Calculated properties

cubic La₃CoSb (space group Pm3̄m, No. 221)
functional: r²SCAN+rVV10
states at the Fermi level per eV per atom of its element (La 5d): 0.71
states at the Fermi level per eV per atom of its element (La 4f): 0.087
states at the Fermi level per eV per atom of its element (Co 3d): 0.26
states at the Fermi level per eV per atom of its element (Sb 5s): 0.008
states at the Fermi level per eV per atom of its element (Sb 5p): 0.083